When Ag5Mg4Sc (P4/mmm, no. 123) is calculated with r2SCAN, the DOS at E_F is 0.37 per eV per atom.
When FeAuBr5 (C2/c) is calculated with r²SCAN+U+rVV10, the density of states at the Fermi level with spin-orbit coupling is 0.08 per eV per atom.
We ran r²SCAN shifted to the HSE06 gap on PaGaSr2O6 (P2_1/c, no. 14) and found that its absorption threshold for vertical transitions at α = 1 μm⁻¹ is 5.99 eV, its calculated excess of the optical onset over the energy gap is 0.79 eV, its absorption threshold for vertical transitions at α = 10 μm⁻¹ is 6.20 eV, its α_direct at λ = 589 nm is 0.00 per μm and its ideal solar cell efficiency η (thickness L = 0.5 μm, direct absorption) is 0.0 %.
We ran r2SCAN on CuZr4C2S (P-6m2, no. 187) and found that its modulus of hydrostatic compression is 138 GPa.
We ran r2SCAN on Ga6AlSn (P4/mmm) and found that its DOS at E_F is 0.37 per eV per atom.
We ran r2SCAN on Ag2Mg6Sr (P4/mmm, no. 123) and found that its spectral reflectance R(λ) at 450 nm is 85 %, its spectral reflectance R(λ) at 550 nm is 81 %, its spectral reflectance R(λ) at 633 nm is 80 % and its spectral reflectance R(λ) at 650 nm is 80 %.
We ran r2SCAN on ZnCu2O3 (Pmmn, no. 59) and found that its rigidity modulus is 46.4 GPa, its Young's modulus E is 122 GPa, its lateral contraction ratio ν is 0.31, its volumetric mass density is 6.50 g/cm3, its modulus of hydrostatic compression is 84.2 GPa and its A^U is 2.0.
We ran r2SCAN on Co5FrSe8 (C2/m, no. 12) and found that its DOS at E_F is 0.083 per eV per atom.
We ran r2SCAN on SnAg2EuS4 (I222, no. 23) and found that its electron effective mass along the a axis is 0.22 m_0, its electron effective mass along [010] is 0.34 m_0 and its electron mass parallel to the c-axis is 0.47 m_0.
When Ni4SmSi (Cmmm, no. 65) is calculated with r2SCAN, the V/N is 14 Å³ per atom.
When CdHgRb2Br6 (C2/m, no. 12) is calculated with r²SCAN+rVV10, the principal component of the electric field gradient at the rubidium site is -2.15 ×10²¹ V/m², the asymmetry parameter η of the Rb EFG tensor is 0.54, the magnitude of e²qQ/h at the Rb site is 6.94 MHz, the maximum rubidium nuclear quadrupole resonance (NQR) frequency is 3.63 MHz, the principal component of the electric field gradient at the cadmium site is 6.21 ×10²¹ V/m² and the asymmetry parameter η of the Cd EFG tensor is 0.49.
When RhTiSi2 (Pnma, no. 62) is calculated with r2SCAN, the Ti 3d orbital occupancy per atom is 3.0, the band center ε_3d − E_F of occupied Ti states is -2.34 eV, the Rh 4d orbital occupancy per atom is 8.4, the band center ε_4d − E_F of occupied Rh states is -4.13 eV, the Si 3p orbital occupancy per atom is 2.8 and the band center ε_3p − E_F of occupied Si states is -4.89 eV.